Simulation summary

| Crystal | Symmetry | Case | Functional | Remark | Bulk modulus K [GPa] | expt. |
|---|---|---|---|---|---|---|
| Al2S2Se | Cc | - | PET-OMat-S (machine-learned potential) | - | 27 | - |
| Ag1 Al1 | Pmmn | - | GGA-PBEsol | - | 107 | - |
| Sr2AlO4 | I4/mmm | - | SevenNet-0 (machine-learned potential) | - | 118 | - |
| As4 Hf3 Mg1 | Pm-3m | - | HISS | - | 123 | - |
| Fe | Fm-3m | at 2.5 GPa | GGA-PBEsol | doubtful | 332 | Fe (Im-3m) at ambient pressure: bulk modulus = 160 GPa (approximate value) |
| Ag1 Li1 Mo1 O4 | I-4 | - | GGA-PBEsol | - | 39 | - |
| Al4 Ba1 Ge1 Si2 | P4/mmm | - | GGA-PBEsol | - | 55 | - |
| Si6 Ti1 Zr2 | C222 | - | GGA-PBEsol | - | 144 | - |
| Cu2 Se3 Si1 | Cmc21 | - | B3LYP | - | 55 | - |
| Cu1 In1 Ni2 | P4/mmm | - | DFT-LDA | - | 186 | - |
| Cd2HgMgSSe3 | Pm | - | GGA-PBEsol | - | 52 | - |
| TiMnCoSn | F-43m | - | HSE06 hybrid DFT | - | 201 | - |
| ordered Y2CS0.5Se0.5 | P-6m2 | - | GGA-PBEsol | - | 109 | - |
| Cu1 Ga1 Ni1 Ru1 | F-43m | - | rVV10 | - | 177 | - |
| BaMg4GeSi2 | P4/mmm | - | PET-OMat-S (machine-learned potential) | - | 49 | - |
| Ga1 Mg7 | Fm-3m | - | PET-MAD-S 1.6 (machine-learned potential) | - | 38 | - |
| As3 In7 P3 Sb1 | R3m | - | PET-MAD-S 1.6 (machine-learned potential) | - | 57 | - |
| C1 Ge5 Pb1 Si1 | Pmm2 | - | GGA-PBEsol | - | 71 | - |
| Ti2FeB6 | R-3m | - | HSE06 hybrid DFT | - | 251 | - |
| CuGePO | R3m | - | SevenNet-0 (machine-learned potential) | - | 75 | - |
| Mg2PbSnTe4 | P2/m | - | GGA-PBEsol | - | 48 | - |
| RbScSe2 | R-3m | - | GGA-PBEsol | - | 43 | - |
| Al1 Cu1 Ge1 | F-43m | - | DFT-LDA | - | 98 | - |
| RbCuZnSe2 | Cmme | - | PET-MAD-S 1.6 (machine-learned potential) | - | 23 | - |
| ordered InP0.25As0.75 | C2/m | - | PET-OMat-S (machine-learned potential) | - | 59 | - |
| Na2In3Br4Cl | C2/m | - | GGA-PBEsol | - | 18 | - |
| C3 N6 Y2 | C2/m | - | GGA-PBEsol | - | 109 | - |
| In5 La2 Rh4 Zn1 | Cmmm | - | GGA-PBEsol | - | 109 | - |
| ordered Mg2CuSn0.5Ge0.5 | P-6m2 | - | PET-MAD-S 1.6 (machine-learned potential) | - | 58 | - |
| Cu1 O1 Se1 Y1 | P4/nmm | - | SevenNet-l3i5 (machine-learned potential) | - | 86 | - |
| Ti4CrC4 | I4/m | - | GGA-PBEsol | - | 211 | - |
| Al3 Ru4 W1 | I4/mmm | - | MACE-MPA-0 (machine-learned potential) | - | 266 | - |